wurtzite ZnS alloyed with Mg at 50% of the cation sites, zero stress, one Zn24Mg24S48 special quasirandom structure (SQS) | DFT (LDA) (remark: not checked against measurements) | piezoelectric coupling coefficient kt^2: 2.6 %
Ga and Gd co-doped wurtzite AlN (4.17% and 4.17% of cation sites, respectively), zero stress, one Al44Ga2Gd2N48 special quasirandom structure (SQS) | DFT-r2SCAN (remark: the same calculation in r2SCAN+rVV10 missed its lab check) | piezoelectric coupling coefficient kt^2: 6.4 %
wurtzite AlN with As on 2.08% of the anion sites, stress-free, Al48N47As cell | DFT-HSE06 (remark: the same calculation in r2SCAN+rVV10 missed its lab check) | piezoelectric coupling coefficient kt^2: 7.1 %
Ca and Zr co-doped wurtzite GaN (16.7% and 16.7% of cation sites, respectively), (0001) epitaxial film, -2% biaxial strain, alloy modeled by one Ga32Ca8Zr8N48 SQS | DFT (LDA) (remark: not checked against measurements) | piezoelectric coupling coefficient kt^2: 3.0 %
wurtzite Zn0.67Mg0.33O with S on 8.33% of the anion sites, stress-free, one quasi-random Zn32Mg16O44S4 cell | DFT-PBEsol (remark: not checked against measurements) | piezoelectric coupling coefficient kt^2: 10.2 %
wurtzite Zn0.67Mg0.33O with Be on 4.17% of the cation sites, stress-free, one quasi-random Zn30Mg16Be2O48 cell | r2SCAN+rVV10 (remark: not checked against measurements) | piezoelectric coupling coefficient kt^2: 12.4 %
wurtzite ZnS alloyed with Cd at 33.3% of the cation sites, zero stress, one Zn32Cd16S48 special quasirandom structure (SQS) | DFT-HSE06 (remark: not checked against measurements) | piezoelectric coupling coefficient kt^2: 0.6 %
wurtzite Zn0.67Mg0.33O with Ga on 8.33% of the cation sites and compensating vacancies on 4.17% of the cation sites, stress-free, one quasi-random Zn26Mg16Ga4O48 cell | DFT-HSE06 (remark: not checked against measurements) | piezoelectric coupling coefficient kt^2: 16.6 %
wurtzite Zn0.67Mg0.33O with Sr on 16.7% of the cation sites, stress-free, one quasi-random Zn24Mg16Sr8O48 cell | r2SCAN+rVV10 (remark: not checked against measurements) | piezoelectric coupling coefficient kt^2: 14.1 %
wurtzite AlN with Fe on 8.33% of the cation sites, stress-free, one quasi-random Al44Fe4N48 cell | DFT-PBEsol (remark: the same calculation in r2SCAN+rVV10 missed its lab check; the gap is narrow, which makes responses unsure) | piezoelectric coupling coefficient kt^2: 6.6 %
wurtzite ZnO alloyed with Cd at 8.33% of the cation sites, (0001) epitaxial film, 0% biaxial strain, alloy modeled by one Zn44Cd4O48 SQS | DFT (LDA) (remark: not checked against measurements) | piezoelectric coupling coefficient kt^2: 8.0 %
wurtzite AlN with Sr on 25% of the cation sites and Ge on 25% of the cation sites, stress-free, one quasi-random Al24Sr12Ge12N48 cell | DFT-r2SCAN (remark: the same calculation in r2SCAN+rVV10 missed its lab check) | piezoelectric coupling coefficient kt^2: 1.3 %